DFT results

With TASK on r2SCAN geometries, we obtain for InSb (F-43m) with Se on 1.56% of the Sb sites (2.3×10²⁰ cm⁻³) (periodic array of neutral dopants, at the undoped r2SCAN+rVV10 lattice, no spin-orbit coupling) (remark: not checked against measurements) an EV(doped) − EV(undoped) with the host cores aligned of -0.034 eV, a fraction of spectral weight preserved at the valence band edge of 98 %, a Se contribution to the valence band maximum of 0.4 %, a ΔEC on doping (host-core aligned) of -0.100 eV, a fraction of spectral weight preserved at the conduction band edge of 94 % and a proportion of the CBM wavefunction residing on Se of 1.2 %.